When ScTaN2 in P63/mmc is calculated with G0W0@r²SCAN, the G0W0 quasiparticle lifetime of electrons 2 eV above the Fermi level is 16.8 fs, the electron inelastic mean free path λ at 2 eV in the G0W0 approximation is 6.7 nm, the electron inelastic mean free path λ at 5 eV in the G0W0 approximation is 1.1 nm, the hot-hole lifetime at 2 eV (G0W0) is 22.5 fs and the hole λ_inel (2 eV, G₀W₀) is 10.1 nm.
When LiZnBS3 in Cc is calculated with r²SCAN, the rigidity modulus is 24 GPa and the elastic modulus is 60 GPa.